First-principles data

Q: What does WC give for a neutral interstitial H atom in orthorhombic ordered Ga0.375Al0.625P (Amm2) (32-site supercell, all Δμ = 0 relative to the elemental phases) (remark: doubtful: it includes the strain energy of another functional's geometry)?
A: The energy of formation is 1.7 eV.

Task: estimate the HSE06 result for a neutral interstitial Fe atom in NaCl-type InAs (32-atom simulation cell, In-rich chemical potentials) (remark: doubtful: it includes the strain energy of another functional's geometry).
Answer: energy of formation -0.8 eV

Task: estimate the r2SCAN+SOC result for a neutral Al vacancy (site 2 of 2) in monoclinic AlGaIn2Sb4 (Pm) (32-site supercell, all Δμ = 0 relative to the elemental phases) (remark: doubtful: it includes the strain energy of another functional's geometry).
Answer: energy of formation 2.5 eV

Q: What does PBEsol give for neutral interstitial Ga in tetragonal Ga2SSe2 (I4_1md) (50-site supercell, all Δμ = 0 relative to the elemental phases)?
A: The energy of formation is 1.4 eV.

Q: What does HSE06 give for a neutral F vacancy in monoclinic AcCN2F (P2_1/m) (40-site supercell, all Δμ = 0 relative to the elemental phases)?
A: The energy of formation is 6.3 eV.

Q: What does PBEsol give for a neutral Al vacancy (site 3 of 3) in orthorhombic ordered In0.5Al0.5P (Pmm2) (24-site supercell, all Δμ = 0 relative to the elemental phases)?
A: The energy of formation is 4.8 eV.

Q: What does HSE06 give for a neutral Zn antisite on the Sc site (8-fold site) in rhombohedral GaZn2PtSc4 (R-3m) (32-site supercell, all Δμ = 0 relative to the elemental phases) (remark: doubtful: it includes the strain energy of another functional's geometry)?
A: The energy of formation is 1.1 eV.

Task: estimate the SevenNet-0 (machine-learned potential) result for a neutral Ta-on-Nb antisite in TiTaNb (P3m1) (27-atom cell, from the pure elements).
Answer: energy of formation 0.0 eV

Task: estimate the PBEsol result for a neutral interstitial Cu atom in monoclinic Tl2LaP2S7 (C2/m) (24-site supercell, all Δμ = 0 relative to the elemental phases).
Answer: energy of formation 1.2 eV

Q: What does r2SCAN give for a neutral Ir antisite on the Ti site (site 2 of 2) in tetragonal AlZnCo2Ir2Ti2 (P-4m2) (32-site supercell, all Δμ = 0 relative to the elemental phases)?
A: The energy of formation is 2.5 eV.

Q: What does PBEsol give for a neutral interstitial H atom in orthorhombic Pt3B (P222_1) (32-atom simulation cell, Pt-rich chemical potentials)?
A: The energy of formation is 0.1 eV.

Task: estimate the rMS-RPBEl result for a neutral Au vacancy (next to 4 Ag and 8 Au) in Au3Ag2 (I4/mmm) (25-atom cell, Ag-rich) (remark: doubtful: it includes the strain energy of another functional's geometry).
Answer: energy of formation 0.7 eV

Task: estimate the HSE06 result for a neutral Ba vacancy (next to 3 I, 1 Pd and 2 Se) in monoclinic PdBa4SeI2 (P2/m) (32-site supercell, all Δμ = 0 relative to the elemental phases) (remark: doubtful: it includes the strain energy of another functional's geometry).
Answer: energy of formation 0.7 eV

Task: estimate the SevenNet-0 (machine-learned potential) result for a neutral In-on-Al antisite in Ti2Pd2Au2InAl (P-4m2) (32-atom cell, from the pure elements).
Answer: energy of formation 0.7 eV

Task: estimate the PBEsol result for a neutral Mg antisite on the Rh site in orthorhombic RhMg4Ca (Pmma) (24-site supercell, all Δμ = 0 relative to the elemental phases) (remark: doubtful).
Answer: energy of formation 2.0 eV

Task: estimate the PBEsol result for neutral interstitial Bi in trigonal Bi2Sn6Pd (P31m) (27-site supercell, all Δμ = 0 relative to the elemental phases) (remark: doubtful: a label or description may not fit the structure that was computed).
Answer: energy of formation 0.8 eV